Simulation summary

## Cs4MgCdSn2 (C2/m), C2/m chemical order, 33% hetero-pairs
DFT-r2SCAN results
ΔH_f: -0.28 eV per atom

## LiMgPdSn (P-42m)
rev-vdW-DF2 results
remark: doubtful: it includes the strain energy of another functional's geometry
ΔH_f: -0.39 eV per atom

## In2Se3S2 (Cm)
r2SCAN+D3(BJ) results
ΔH_f: -0.48 eV per atom

## Nb4Ru5Pt (C2/m)
DFT-r2SCAN results
ΔH_f: -0.36 eV per atom

## Hf2TeSe6 (P-31m)
r2SCAN+D3(BJ) results
ΔH_f: -1.03 eV per atom

## CdHfF6 (P4/mmm)
DFT (LDA) results
ΔH_f: -3.11 eV per atom

## Mn6ZnSnN2 (P4/mmm)
DFT-r2SCAN results
remark: doubtful
ΔH_f: -0.32 eV per atom

## Mg5Y (P4/mmm)
DFT-HSE06 results
remark: doubtful: it includes the strain energy of another functional's geometry
ΔH_f: -0.05 eV per atom

## Sn2H2Cl4 (P21/c)
LAK results
remark: doubtful: it includes the strain energy of another functional's geometry
ΔH_f: -0.71 eV per atom

## SiF4 (C2/c)
rev-vdW-DF2 results
ΔH_f: -3.16 eV per atom

## Bi2Sb2Se3Te3 (Imm2)
DFT-r2SCAN results
ΔH_f: -0.01 eV per atom

## BaSrH2Br4 (P1), P1 chemical order, 58% hetero-pairs
DFT-HSE06 results
ΔH_f: -1.81 eV per atom

## Ga2AlN2P (Imm2)
DFT-PBEsol results
ΔH_f: -0.56 eV per atom

## WPtS3Te (P3m1)
LAK results
remark: doubtful: it includes the strain energy of another functional's geometry
ΔH_f: -0.32 eV per atom

## HfTi2Al2N5 (R-3m)
DFT-HSE06 results
ΔH_f: -1.51 eV per atom

## Sc3Ag2In (P4/mmm)
DFT (LDA) results
remark: doubtful: it includes the strain energy of another functional's geometry
ΔH_f: -0.40 eV per atom

## SrYAuS3 (C2/m)
DFT-r2SCAN results
ΔH_f: -1.78 eV per atom

## Nb3Fe2Au (P4/mmm)
DFT-PBEsol results
ΔH_f: -0.09 eV per atom

## NiBeZn2S4 (I-42m)
DFT-PBEsol results
ΔH_f: -0.67 eV per atom

## Al3B4P5As2 (Imm2)
DFT-r2SCAN results
ΔH_f: -0.31 eV per atom

## Ta2Ag (Fmmm)
DFT-r2SCAN results
ΔH_f: 0.15 eV per atom

## FeCo5Cd2 (I4/mmm)
BEEF-vdW results
ΔH_f: 0.17 eV per atom

## ZnPb3S4 (R-3m)
DFT-PBEsol results
ΔH_f: -0.50 eV per atom

## Ga4SSeTe4 (R3m)
r2SCAN+rVV10 results
ΔH_f: -0.29 eV per atom

## CaPtSb2 (P4/nmm)
DFT-r2SCAN results
ΔH_f: -0.74 eV per atom

## Pd5Al2 (C2/c)
WC results
remark: doubtful: it includes the strain energy of another functional's geometry
ΔH_f: -0.69 eV per atom

## FeCu3 (I4/mmm)
DFT-r2SCAN results
ΔH_f: 0.14 eV per atom

## CBr3F3Si (C2/m)
SCAN+rVV10 results
remark: doubtful: it includes the strain energy of another functional's geometry
ΔH_f: -1.40 eV per atom

## CoSnCl6 (R-3)
DFT-r2SCAN results
ΔH_f: -1.01 eV per atom

## HfTi2N (Cmmm)
RPA@r2SCAN results
ΔH_f: -1.00 eV per atom

## BaPt3Si (P4/nmm)
DFT-HSE06 results
ΔH_f: -0.87 eV per atom

## FeRhPdGa (F-43m)
WC results
remark: doubtful: it includes the strain energy of another functional's geometry
ΔH_f: -0.35 eV per atom